First-principles data

According to r²SCAN, 7.6×10²⁰ cm⁻³ Sb-doped SiC (polytype 3C, F-43m, C-site dopant fraction 1.56%) (periodic dopants in the neutral charge state, lattice vectors of the r2SCAN-relaxed undoped host, spin-orbit effects omitted) (remark: not checked against measurements; the valence band edge is ill-defined) has a calculated mean energy of the Sb p level in the gap (above the valence band edge) of 0.14 eV, a calculated bottom of the Sb p level in the gap (above the valence band edge) of -0.50 eV, a calculated top of the Sb p level in the gap (above the valence band edge) of 0.33 eV, an occupied fraction of the Sb p-like level inside the energy gap of 100 % and a share on Sb of the Sb p level in the gap of 27 %.